HSE06-D3(BJ)//r2SCAN+rVV10 predicts that the reaction N (adatom) + Si (top layer) → N (top layer) + Si (adatom) (incorporation of an adatom) on clean Si(001)-2x1 with its in-plane lattice constant changed by +3.0% (2.51 nm² surface cell) (remark: not checked against measurements; a bare dimer is flat rather than buckled in some state; its electronic state is in doubt; on this stretched face a flat dimer may be lower) has an incorporation energy E$_{inc}$, negative for favourable incorporation of 0.28 eV. rev-vdW-DF2//r2SCAN+rVV10 gives the reaction Mg (adatom) + Ga (top layer) → Mg (top layer) + Ga (adatom) (incorporation of an adatom) on clean GaP(110) (1.25 nm² cell) (remark: not checked against measurements) an incorporation energy E$_{inc}$, negative for favourable incorporation of -0.36 eV. ωB97M-V//r2SCAN+rVV10 predicts that the reaction Be (adatom) + In (top layer) → Be (top layer) + In (adatom) (incorporation of an adatom) on clean InAs(110) surface (1.57 nm² surface cell) (remark: not checked against measurements) has an incorporation energy E$_{inc}$, negative for favourable incorporation of -1.52 eV. rev-vdW-DF2//r2SCAN+rVV10 predicts that the reaction Sn (adatom) + In (top layer) → Sn (top layer) + In (adatom) (incorporation of an adatom) on clean InAs(110) surface (1.57 nm² surface cell) (remark: not checked against measurements) has an incorporation energy E$_{inc}$, negative for favourable incorporation of -0.54 eV. r2SCAN+rVV10 gives the reaction Bi (adatom) + Si (top layer) → Bi (top layer) + Si (adatom) (incorporation of an adatom) on clean Si(001)-2x1 with its in-plane lattice constant changed by −3.0% (2.22 nm² surface cell) (remark: not checked against measurements) an incorporation energy E$_{inc}$, negative for favourable incorporation of -0.17 eV.